According to r2SCAN+rVV10, Ta2MoSe6 in C2/m has an electronic density of states at the Fermi level N(E_F) of 0.29 per eV per atom.
At the r2SCAN+rVV10 level, Tl₄TeS in C2/c shows a calculated smallest direct band-gap energy E_g,dir of 0.68 eV and a calculated fundamental gap including spin–orbit effects of 0.44 eV.
At the r2SCAN level, La₂P₄O₁₃ in C2/c shows an electron DOS mass m_de of 29 m_e, a N_C (300 K) of 4e+21 cm⁻³, an energy separation to the next conduction band of 0.00 eV, a hole effective mass m_p* of 3.6 m_e, a density of states effective mass of holes of 5.4 m_e and an effective density of states for holes at T = 300 K of 3.2e+20 cm⁻³.
At the r2SCAN+rVV10 level, AgTa4Te8 in R-3m shows a spectral reflectance R(λ) at 450 nm of 30 %, a spectral reflectance R(λ) at 550 nm of 31 %, a spectral reflectance R(λ) at 633 nm of 37 % and a spectral reflectance R(λ) at 650 nm of 39 %.
At the r2SCAN level, Ga₅Au₂Sr in Immm shows a ρ × λ (worst axis) of 19.9 ×10⁻¹⁶ Ω m².
According to HSE06, TiAsO₄F in C2/c has a calculated band gap of 4.56 eV.
At the r2SCAN level, Ba3Y2WO9 in Immm shows an electron effective mass of 1.60 m_e.
According to r2SCAN, Zn₃Au₂La₃ in Cmcm has a L* (CIELAB colour) of 82, a CIELAB red-green coordinate a* of 1, a colour coordinate b* of 9 and a C* value in CIELAB color space of 9.